Calculated properties

crystal & space group & theory & remark & ΔE_mix vs. I-42d Zn2SeTe and I-42d Mg2SeTe [meV per atom] \\
\hline
MgZn3Se2Te2 & #5 & PBEsol+D3(BJ) & doubtful: it includes the strain energy of another functional's geometry & 9.448 \\
MgZnSeTe & #9 & LDA+U & doubtful: it includes the strain energy of another functional's geometry & 11.04 \\